Task: estimate the PET-OMAD-S (machine-learned potential) result for Sn2Hg2SeTe3 (space group I4/mmm).
Answer: E_f -0.20 eV per atom

Task: estimate the r²SCAN+SOC result for TiNb5NiPt (space group Pmm2) (+0.75% biaxial strain in the (100) plane).
Answer: DOS near E_F (about ±0.2 eV) 0.777 states/eV per atom

Task: estimate the DFT (LDA) result for Fe₄CoGa₂ (space group R-3m).
Answer: DOS near E_F (about ±0.2 eV) 0.829 states/eV per atom, spin polarization near the Fermi level 18.78 % and largest atomic spin magnetic moment 2.020 Bohr magnetons

Q: What does DFT-PBEsol give for CuAl₂PS₂ (space group I-4m2)?
A: The volume is 18.8 Å³/atom.